First-principles data

Within r2SCAN meta-GGA, orthorhombic SbB3N4 (Amm2) is found to have a density of states within about 0.4 eV of the Fermi level of 0.217 states/eV per atom.
Within r2SCAN meta-GGA, hexagonal tungsten trisulfide (P6/mmm) is found to have a density of states within about 0.4 eV of the Fermi level of 0.462 states/eV per atom.
PbSi2S (Cm) (at 4.5 GPa) was studied in DFT (PBE) (remark: doubtful), where its density of states within about 0.4 eV of the Fermi level equals 0.307 states/eV per atom.
Within PW91, monoclinic Ni5Ge3 (C2/c) (at p = 15 GPa) is found to have a density of states within about 0.4 eV of the Fermi level of 0.526 states/eV per atom.
As measured, unstrained Fe (γ (fcc)) has an ordered moment of 0.7 μB (for Fe, precipitates in fcc copper, 1.5-4.6 K, neutron diffraction). Within DFT (PBE), Fe (I4/mmm) (-1.5% biaxial strain in the (001) plane) is found to have a density of states within about 0.4 eV of the Fermi level of 1.175 states/eV per atom, a largest spin moment on one atom of 1.591 μB, an energy relative to the unstrained cell of 7.810 meV/atom and a mean in-plane stress, positive in tension of -7.772 GPa.
orthorhombic Ta2CN (Pmmn) was studied in DFT (PBEsol), where its density of states within about 0.4 eV of the Fermi level equals 0.367 states/eV per atom.
TaFeGe (P-62m) (no spin) was studied in DFT-LDA, where its density of states within about 0.4 eV of the Fermi level equals 0.753 states/eV per atom.
monoclinic HfTi2N3 (C2/m) (ordered Immm structure) was studied in DFT (PBE), where its density of states within about 0.4 eV of the Fermi level equals 0.417 states/eV per atom.
HgSb (Pbca) was studied in DFT (PBEsol), where its density of states within about 0.4 eV of the Fermi level equals 0.159 states/eV per atom.
Within r2SCAN meta-GGA, Hf2NbN3 (Cmcm) is found to have a density of states within about 0.4 eV of the Fermi level of 0.363 states/eV per atom and an energy relative to the I4/mmm order of 9.430 meV/atom.
Within DFT (PBEsol), orthorhombic Mn6Pt5Ni (Pmmm) is found to have a density of states within about 0.4 eV of the Fermi level of 0.543 states/eV per atom, a spin polarisation near the Fermi level of -10.85 % and a largest spin moment on one atom of 3.799 μB.
ZrCo6Ge3Si3 (P-6m2) was studied in DFT-LDA, where its density of states within about 0.4 eV of the Fermi level equals 0.699 states/eV per atom.
cubic ruthenium (Fm-3m) was studied in DFT (PBEsol), where its density of states within about 0.4 eV of the Fermi level equals 1.054 states/eV per atom.
orthorhombic MoNb7N8 (Pmmm) was studied in DFT (PBEsol), where its density of states within about 0.4 eV of the Fermi level equals 0.518 states/eV per atom.
Within DFT (PBE), trigonal ordered WVSe1.5Te2.5 (P3m1) (alternating spin-up and spin-down (0001) planes) is found to have a density of states within about 0.4 eV of the Fermi level of 0.347 states/eV per atom and a largest spin moment on one atom of 1.153 μB.
ZrTiGe2 (Pmmn) was studied in r2SCAN meta-GGA, where its density of states within about 0.4 eV of the Fermi level equals 0.425 states/eV per atom.
cubic La4As3 (I-43d) (in the La4Sb3 lattice) was studied in vdW-DF-cx (remark: doubtful), where its density of states within about 0.4 eV of the Fermi level equals 0.965 states/eV per atom.
Within DFT (PBEsol), gamma-pentaniobium trisilicide is found to have a density of states within about 0.4 eV of the Fermi level of 0.705 states/eV per atom.
hexagonal Ti2TaC2Si (P63mc) (+1.5% biaxial strain parallel to (0001)) was studied in DFT (PBE), where its density of states within about 0.4 eV of the Fermi level equals 0.340 states/eV per atom and its mean in-plane stress, positive in tension equals 4.545 GPa.
monoclinic Ag10Cu2Sn3Sb (Pm) was studied in DFT (PBE), where its density of states within about 0.4 eV of the Fermi level equals 0.262 states/eV per atom.
Within TPSS, orthorhombic ordered ReSe1.5Te0.5 (Pmn21) is found to have a density of states within about 0.4 eV of the Fermi level of 0.742 states/eV per atom.
trigonal silicon carbide (P3m1) was studied in DFT (PBE), where its density of states within about 0.4 eV of the Fermi level equals 0.116 states/eV per atom.
monoclinic Mg2GeO2Te2 (Cm) was studied in PBE+D3(BJ), where its density of states within about 0.4 eV of the Fermi level equals 0.096 states/eV per atom.
trigonal Hf4Nb2CN5 (P-3m1) was studied in PW91, where its density of states within about 0.4 eV of the Fermi level equals 0.243 states/eV per atom.
Within DFT (PBEsol), monoclinic ordered Zr0.5Ti0.5VCo2Si2 (Pm) (-2% biaxial strain parallel to (001)) is found to have a density of states within about 0.4 eV of the Fermi level of 0.801 states/eV per atom.
Ta2W3MoN6 (Amm2) (+4.5% uniaxial strain along [010], other dimensions held) was studied in DFT (PBE), where its density of states within about 0.4 eV of the Fermi level equals 0.498 states/eV per atom and its uniaxial stress, positive in tension equals 24.31 GPa.
Within DFT-LDA, WNbAl10 (P312) (remark: doubtful) is found to have a density of states within about 0.4 eV of the Fermi level of 0.292 states/eV per atom.
trigonal RuCoPtSi6 (P-3m1) (P-3m1-type order, 0% pairs of dissimilar atoms) was studied in revPBE, where its density of states within about 0.4 eV of the Fermi level equals 0.314 states/eV per atom.
Within DFT-LDA, hexagonal HfNb5N6 (P-6m2) (+2.4% strain along [11-20], no Poisson relaxation) is found to have a density of states within about 0.4 eV of the Fermi level of 0.260 states/eV per atom.
Within r2SCAN meta-GGA, ZrWMo4N6 (P3m1) (+1.5% uniaxial strain along [1-100]) is found to have a density of states within about 0.4 eV of the Fermi level of 0.411 states/eV per atom, an energy relative to the unstrained cell of 3.072 meV/atom and a uniaxial stress, positive in tension of 6.621 GPa.
VW3Ge2Si6 (Cm) was studied in DFT (PBEsol), where its density of states within about 0.4 eV of the Fermi level equals 0.263 states/eV per atom.
monoclinic HfMoO4 (P21) was studied in r2SCAN meta-GGA, where its density of states within about 0.4 eV of the Fermi level equals 0.368 states/eV per atom.